{"compound": "α-cristobalite SiO2(101) with 4.9 single silanols per nm²", "system": "band of the O-H stretch of OH bonded to Si (2 modes per cell) at the reacting site after the step La-O-H* + HfCl4 → La-O-HfCl3* + HCl (earlier: LaCp3 binds at O-H and loses Cp as CpH, then H2O replaces the grafted group's Cp with OH, releasing CpH (twice)), 1.6 nm² cell", "method": "r²SCAN+rVV10", "remark": "the product may have lower forms", "mean length of the bonds involved in the stretch [angstrom]": 0.963, "Cartesian interatomic force constant along the bond [eV/Å²]": 49.4}